First-principles data

LiBiO3 in R-3 was studied in the study of doping limits (r2SCAN, against HSE06's band edges), where its p-type doping limit relative to the valence band maximum equals 2.09 eV.
Within HSE06, LiIn2PSe2 in I-4m2 is found to have a computed smallest direct band-gap energy E$_{g}$,dir of 1.88 eV and a crystal density of 4.52 g/cc.
Within r2SCAN+D4, the (021) face of orthorhombic TiTe$_{5}$ in No. 63 is found to have a surface energy γ of 0.21 J/m2.
Within QSGW with the vertex, stannite-type SnZnAg$_{2}$S$_{4}$ is found to have a bandgap E$_{g}$ (QSGW + vertex) of 1.84 eV and a lowest direct QP bandgap (QSGW incl. vertex correction) of 1.84 eV.
Within r2SCAN, Co5Au3 in Cmmm is found to have a shear modulus G of 62 GPa and a Young modulus of 165 GPa.
cubic Bi$_{8}$Ni$_{8}$MoPr$_{7}$ in No. 216 was studied in HSE06 (remark: 4f moments left out), where its largest local moment equals 1.22 μB and its saturation magnetic polarisation J$_{s}$ equals 0.06 T.
Within r2SCAN, Ni3Ga2TiO8 in R-3m is found to have a mean atomic volume of 10.2 A^3/atom.
triclinic ZrHf$_{7}$O$_{16}$ in No. 2 was studied in r2SCAN+rVV10, where its shear modulus G equals 103 GPa and its Young modulus equals 262 GPa.